crystal  case  theory  remark  core-level Co 2p3/2 binding energy (from the Fermi level, calibrated to one measured line) [eV]
clean Co(0001) surface  surface Co atom (bonded to 9 Co, and to Cl of the adsorbate; 0.1 Å above the adsorbate-free surface's top heavy atom; one of 6 alike) beside reacted BCl3 (split into BCl (on Co) and 2 × Cl (on Co)), θ = 1.19 nm⁻²  RPBE ΔSCF on r2SCAN+rVV10 geometries  its lab check passed, but had no case like this; its calibration, in a metal, may not carry over; other products may be lower; about the mean of a spin-split line  778.10